Simulation summary

Q: What does HSE06 give for MgV3N (space group Pm-3m)?
A: The total magnetic moment per atom is 0.8 Bohr magnetons per atom.

Q: What does HSE06 give for RbVBr6 (space group F-43m)?
A: The computed smallest valence-to-conduction band gap at the same k-point is 1.364 eV.

Q: What does PBEsol give for Ca2LuRuO6 (space group P4/mmm)?
A: The near-Fermi-level density of states (DOS, window half-width ≈ 0.2 eV) is 0.384 states/eV per atom and the largest local spin magnetic moment μ_spin is 1.639 Bohr magnetons.

Q: What does PBEsol give for CaTiIrAl (space group F-43m)?
A: The ν_H is 0.328, the longitudinal sound velocity v_l (polycrystalline) is 5.090 km/s, the polycrystalline transverse sound velocity is 2.577 km/s and the θ_D from elastic constants is 337.6 K.

Q: What does rVV10 give for C18H10F3NO6S4 (space group P-1) (at 2 GPa) (remark: without LO-TO splitting)?
A: The highest-frequency Γ mode without LO–TO splitting is 3156 cm⁻¹.

Q: What does r²SCAN+D3(BJ) give for Ta2WS2Se4 (space group P3m1)?
A: The computed bandgap energy is 0.0 eV.

Task: estimate the MACE-MPA-0 (machine-learned potential) result for Nb4O5 (space group I4/m) (remark: without LO-TO splitting).
Answer: highest-frequency Γ mode without LO–TO splitting 456 cm⁻¹

Task: estimate the LAK result for HfTaW2Ge2 (space group P4mm).
Answer: near-Fermi-level density of states (DOS, window half-width ≈ 0.2 eV) 0.665 states/eV per atom

Task: estimate the vdW-DF2 result for HfNi7 (space group P-6m2) (+1.2% shear strain between [1-100] and [0001]).
Answer: near-Fermi-level density of states (DOS, window half-width ≈ 0.2 eV) 1.671 states/eV per atom, spin polarization ratio near the Fermi energy -23.31 % and largest local spin magnetic moment μ_spin 0.144 Bohr magnetons

Q: What does LDA give for Rh3In4 (space group R-3m)?
A: The volume is 18 Å³ per atom.

Task: estimate the PET-OMat-S (machine-learned potential) result for CaInVF6 (space group P312) (+2% uniaxial strain along [0001]).
Answer: volume 19 Å³ per atom

Q: What does r2SCAN give for BaBi2Sc2S7 (space group R32)?
A: The harmonic average of the effective mass of holes over crystal directions is 4.379 mₑ.

Q: What does PET-MAD-S 1.6 (machine-learned potential) give for K2TiPoO6 (space group Fm-3m)?
A: The bulk modulus B_0 is 153 GPa.

Task: estimate the HSE06 result for ordered ZnSe0.2Te0.8 (space group I-4m2).
Answer: C33 70.96 GPa, C44 33.03 GPa, ν_H 0.285, longitudinal sound velocity v_l (polycrystalline) 3.901 km/s, polycrystalline transverse sound velocity 2.137 km/s and θ_D from elastic constants 234.2 K

Task: estimate the r2SCAN result for alpha-zinc pyrovanadate (space group C2/c) (at 4.5 GPa).
Answer: CBM effective mass 1.45 mₑ

Q: What does HSE06 give for ScTaPt4Ga2 (space group P-6m2) (at 9 GPa)?
A: The volume is 16 Å³ per atom.